A (110) slab of half-Heusler ScAuSn [F-43m] (11.5 Å thick layer) was studied in LDA (remark: doubtful: it includes the strain energy of another functional's geometry), where its surface energy γ equals 1.70 J/m2.
Within HSE06@PBE, a (110) slab of ZnSe (6.0 Å thick layer) is found to have an ionization potential (IP) of 6.36 eV. Measurements on the (110) surface of ZnSe (F-43m) find an ionisation energy of 6.82 eV ((110) face, photothreshold).
Within HSE06@PBE, Se incorporated on the S sublattice in MgCd3S4 [P-43m] (1/16 substitution) is found to have a calculated maximum bandgap in the neighbourhood of the Fermi energy of 2.382 eV and a calculated HOMO-LUMO gap of 2.382 eV.
Within PBEsol, the (100) surface of beta-tin-type InSb [I-4m2] (17.4 Å film) is found to have a WF of 4.23 eV. As measured, InSb (zinc blende, F-43m) has a work function of 4.77 eV.